{"formula": "K2Pa(PO4)2", "sg": "P-3", "xc": "r²SCAN", "electrons per atom (filled shells, P 3p)": 1.0, "band centre from the valence band top (filled shells, P 3p) [eV]": -8.08, "electrons per atom (filled shells, O 2p)": 4.9, "band centre from the valence band top (filled shells, O 2p) [eV]": -5.80}
{"formula": "C₁₀H₁₀F₃NO₇", "sg": "P1̄", "xc": "r2SCAN+rVV10", "mean Bader basin volume (C) [Å³]": 5.9, "mean Bader basin volume (H) [Å³]": 4.9, "mean Bader basin volume (O) [Å³]": 15.7, "mean Bader basin volume (N) [Å³]": 12.8, "mean Bader basin volume (F) [Å³]": 14.9}
{"formula": "K3Mn4F12", "sg": "Im-3m", "xc": "HSE", "sizes of the largest moments within atomic spheres (Mn) [μB]": 4.08}
{"formula": "Ti₂Nb₆Pt", "sg": "C2/m", "xc": "r²SCAN", "plasma frequency [eV]": 3.76, "rms Fermi velocity [×10⁵ m/s]": 2.95, "resistivity times mean free path [×10⁻¹⁶ Ω m²]": 11.5, "lowest plasma frequency [eV]": 3.60, "highest plasma frequency [eV]": 3.99, "resistivity times mean free path along best axis [×10⁻¹⁶ Ω m²]": 10.7}
{"formula": "Sr₂ScTaS₆", "sg": "P2₁/c", "xc": "HSE", "computed band gap [eV]": 1.73}
{"formula": "Cr₂AlB₆", "sg": "P6/mmm", "xc": "r²SCAN", "unscreened plasma energy of free electrons [eV]": 3.43, "least unscreened plasma energy over polarisations [eV]": 3.03, "sunlight absorbed by an opaque piece [%]": 46, "daylight through a 10 nm film [%]": 24, "width of hyperbolic range [eV]": 0.00, "mean interband ε2 from 800 to 2500 nm": 32}
{"formula": "TlCuTc₂O₈", "sg": "C2/m", "xc": "HSE", "computed least direct gap [eV]": 1.38, "computed band gap with spin-orbit coupling [eV]": 1.36, "computed least direct gap with spin-orbit coupling [eV]": 1.36}
{"formula": "La₂AlGe₃", "sg": "Imm2", "xc": "r²SCAN", "resistivity times mean free path along worst axis [×10⁻¹⁶ Ω m²]": 29.2}
{"formula": "NiPtCu", "sg": "I4mm", "xc": "r²SCAN", "reflectance (450 nm) [%]": 58, "reflectance (550 nm) [%]": 69, "reflectance (633 nm) [%]": 68, "reflectance (650 nm) [%]": 68}
{"formula": "Ba2AgSi3", "sg": "Fddd", "xc": "r2SCAN+SOC", "valence spin splitting [meV]": 0.00, "valence spin splitting coefficient α [eV Å]": 0.00, "conduction spin splitting [meV]": 0.00, "conduction spin splitting coefficient α [eV Å]": 0.00}
{"formula": "BaCaInGa", "sg": "F4̄3m", "xc": "r²SCAN", "remark": "metallic, and in good metals electrons carry most of the heat", "bulk over shear modulus": 1.91, "longitudinal sound speed [km/s]": 3.36, "transverse sound speed [km/s]": 1.87, "mean sound speed [km/s]": 2.08, "Debye temperature [K]": 196, "minimum lattice thermal conductivity [W/(m K)]": 0.40}
{"formula": "ZrTi₅", "sg": "P6̄2m", "xc": "r²SCAN", "unscreened plasma energy of free electrons [eV]": 3.25, "least unscreened plasma energy over polarisations [eV]": 3.11, "lowest plasmon [eV]": 9.31, "plasmonic quality −ε1/ε2 at 633 nm": 0.00, "sunlight absorbed by an opaque piece [%]": 39, "daylight through a 10 nm film [%]": 16}
{"formula": "Ba2Ga3Al5", "sg": "P-4m2", "xc": "r²SCAN", "plasma frequency [eV]": 3.51, "rms Fermi velocity [×10⁵ m/s]": 6.96, "resistivity times mean free path [×10⁻¹⁶ Ω m²]": 29.8, "lowest plasma frequency [eV]": 1.83, "highest plasma frequency [eV]": 4.10, "resistivity times mean free path along best axis [×10⁻¹⁶ Ω m²]": 22.4}
{"formula": "Hf₇Sb₂As₂", "sg": "Imm2", "xc": "r²SCAN", "plasma frequency [eV]": 2.91, "rms Fermi velocity [×10⁵ m/s]": 3.23, "resistivity times mean free path [×10⁻¹⁶ Ω m²]": 20.0, "lowest plasma frequency [eV]": 2.39, "highest plasma frequency [eV]": 3.50, "resistivity times mean free path along best axis [×10⁻¹⁶ Ω m²]": 14.2}
{"formula": "NaPaP₂", "sg": "R3̄m", "xc": "r2SCAN+SOC", "valence spin splitting [meV]": 0.00, "valence spin splitting coefficient α [eV Å]": 0.00, "conduction spin splitting [meV]": 0.00, "conduction spin splitting coefficient α [eV Å]": 0.00}
{"formula": "Sc3Co2Si3", "sg": "Cmcm", "xc": "r²SCAN", "log moment slope with log volume": 3.02, "hydrostatic bulk modulus [GPa]": 126}